Sr2Zn5Si3 (P4mm); r²SCAN, from the Fermi surface; mean plasma frequency 4.03 eV
Sc2ZnS (Cmcm); r²SCAN, from the Fermi surface; mean plasma frequency 3.39 eV
NiAs-type ScTe (P63/mmc); PBEsol, from the Fermi surface; mean plasma frequency 3.20 eV
monoclinic Bi2Sr (No. 11); r²SCAN+rVV10, from the Fermi surface; mean plasma frequency 2.15 eV
orthorhombic K3Sr3Zn (No. 44); r²SCAN, from the Fermi surface; mean plasma frequency 2.53 eV
rhombohedral FN2Na2 (No. 166); r²SCAN+rVV10, from the Fermi surface; mean plasma frequency 2.33 eV
tetragonal IrLaZr (No. 129); r²SCAN+D4, from the Fermi surface; mean plasma frequency 4.52 eV
hexagonal CuGeLi (No. 187); r²SCAN, from the Fermi surface; mean plasma frequency 6.83 eV
V3C (P6322); r²SCAN, from the Fermi surface; mean plasma frequency 3.06 eV
monoclinic AgCa2Pt (No. 11); r²SCAN, from the Fermi surface; mean plasma frequency 3.93 eV
tetragonal Cu2NbNi5 (No. 139); r²SCAN, from the Fermi surface; mean plasma frequency 3.06 eV
tetragonal Cd2Pt3 (No. 83); r²SCAN, from the Fermi surface; mean plasma frequency 4.42 eV